DFT results

Task: estimate the DFT (PBEsol) result for Y3Ni2CuAl3 in P-62m.
Answer: formation energy -0.56 eV atom⁻¹